At the HSE06 level, neutral Ga_i in Ga4PAsSb2 (Amm2) (32-atom cell, μ_i = μ_i(pure element)) (remark: doubtful: it includes the strain energy of another functional's geometry) shows a defect formation energy of 2.36 eV.
According to r²SCAN, Bi_Ti (site 2 of 2) in Ti3NTe (Cmcm) (1 out of 18) has a lattice parameter a of 3.380 Å, a cell parameter along the b axis of 12.18 Å, a c of 7.844 Å, an average distance from the dopant site to its 2 nearest neighbors of 2.743 Å and a change in average atomic volume of 7.314 %.
According to r²SCAN, Ir_Ta (site 1 of 2) in BiTaO4 (bismuth tantalate) (P-1) (1 out of 4) has a lattice parameter a of 5.563 Å, a cell parameter along the b axis of 7.684 Å, a c of 7.754 Å, an average distance from the dopant site to its 6 nearest neighbors of 1.959 Å and a change in average atomic volume of -1.264 %.
According to LDA, a (010) slab of SrZrSe3 (strontium zirconium selenide) (Pnma) (7.9 Å slab) (remark: doubtful: it includes the strain energy of another functional's geometry) has a surface energy per unit area of 0.68 J m⁻².
According to optB88-vdW, neutral Va_Ir (12-fold site) in YIr6Ge3Si (P-6m2) (33-atom cell, μ_i = μ_i(pure element)) (remark: doubtful: it includes the strain energy of another functional's geometry) has a defect formation energy of 0.65 eV.
According to WC, Co_Ni (9-fold site) in a sheet of TaNi2Te3 (1 out of 12) has an electronic density of states near the Fermi level (within about 0.4 eV) of 0.663 states/eV per atom.
At the r²SCAN level, Cl_Se (site 2 of 4) in Cd5ZnSe4Te2 (P3m1) (1 out of 16) shows a computed maximum bandgap in the neighbourhood of the Fermi energy of 0.364 eV and a computed E_LUMO − E_HOMO of 0.000 eV.
According to HSE06, N_O in pyrite-type ruthenium(IV) oxide (1 out of 32) (remark: doubtful: it includes the strain energy of another functional's geometry) has an energy of substitution of 2.82 eV.
At the HSEsol level, the (010) surface of HfZr3N2 (Amm2) (3.8 Å film) shows an E_vac − E_F of 3.57 eV.
At the HSE06 level, L12 TmAl3 shows a net magnetic moment μ of 0.27 μB per atom.
At the GGA-PBEsol level, neutral P_Cu in Sr2CoCuP2 (P-6m2) (24-atom cell, μ_i = μ_i(pure element)) shows a defect formation energy of 0.36 eV.
According to HSE06, Cd_V in wakefieldite (yttrium orthovanadate) (1 out of 6) (remark: doubtful: it includes the strain energy of another functional's geometry) has an energy of substitution of 13.44 eV.
At the PET-OMAD-S (machine-learned potential) level, CdZnPbGeAs4 (I-4) shows a cell volume per atom of 25.8 Å³/atom.
According to BLYP, a (10-11) slab of CdCo2F6 (P-31m) (13.2 Å slab) has a VBM depth below vacuum of 5.24 eV.
According to r²SCAN, neutral O_i in PoS (polonium sulfide) (P1) (24-atom simulation cell, S-rich chemical potentials) (remark: doubtful: it includes the strain energy of another functional's geometry) has a defect formation energy of -0.67 eV.
At the HISS level, Mo_Hf (site 2 of 2) in Hf2Zr2WC5 (R3m) (1 out of 6) (remark: doubtful: the cells may differ in a second way, such as a distortion that only some of them made, so their differences needn't come from the stated change) shows an electronic density of states near the Fermi level (within about 0.4 eV) of 0.177 states/eV per atom.
At the MACE-MPA-0 (machine-learned potential) level, a (11-20) slab of NaRhS2 (P-3m1) (5.4 Å slab) shows a surface energy per unit area of 0.84 J m⁻².
According to GGA-PBEsol, the (10-10) surface of Zr3PdAu2Zn3 (P-62m) (12.9 Å film) has a surface energy per unit area of 1.98 J m⁻².
According to GGA-PBEsol, CsK3Te2Cl8I4 (P-4m2) has an E_form of -1.18 eV/atom.
According to r²SCAN, Al substituting for Ge in Sc3CoIn3Ge2 (P31m) (1 in 6) has an energy of substitution of 0.50 eV.
According to HSE12, a (100) slab of Pb4SnSe5 (C2/m) (6.2 Å slab) has a computed band-gap energy of 1.00 eV.
According to HSE06, YMnCo4 (F-43m) has an electronic density of states near the Fermi level (within about 0.4 eV) of 0.374 states/eV per atom, a spin polarization near the Fermi level of -14.96 % and a highest spin magnetic moment among all atomic sites of 4.172 μB.
According to HSE06, Th2NAsO (P3m1) has a lattice parameter a of 4.043 Å and a c of 6.969 Å.
According to GGA-PBEsol, Zr2N2O (I4/mmm) has a computed direct band gap of 1.876 eV.
According to HSE06, a (001) slab of IrPt (I41/amd) (7.8 Å slab) has a computed band-gap energy of 0.00 eV.
According to r²SCAN, neutral Va_Cu in CaCuPtO4 (Imma) (supercell size: 28 atoms) has an average outward breathing displacement of the defect's nearest neighbours of 0.313 Å and a maximum change in position of a host atom of 0.363 Å.
According to HISS, a (001) slab of Ti3Zn2N (P4132) (8.4 Å slab) has a computed band-gap energy of 0.00 eV.
According to GGA-PBEsol, N_O (next to 1 Hf and 2 Zr) in HfZr2TiO8 (C2/m) (1 out of 24) (remark: doubtful: the cell isn't fully relaxed) has an energy of substitution of 5.56 eV.
According to PBEsol+DMFT, Ti2PtSi2 (P4/mbm) has a computed band-gap energy of 0.00 eV.
At the r2SCAN+rVV10 level, B substituting for Zn (site 2 of 3) in Zn3S2Se (P21) (1 in 12) shows a computed maximum bandgap in the neighbourhood of the Fermi energy of 2.206 eV and a computed E_LUMO − E_HOMO of 0.000 eV.
According to r²SCAN, neutral Va_Au in PdAu (C2/m) (supercell size: 36 atoms) has an average outward breathing displacement of the defect's nearest neighbours of -0.049 Å and a maximum change in position of a host atom of 0.072 Å.
At the GGA-PBEsol level, a (110) slab of TiMnAl2 (P4/mmm) (7.8 Å slab) (remark: doubtful) shows a net magnetic moment μ of 0.54 μB per atom.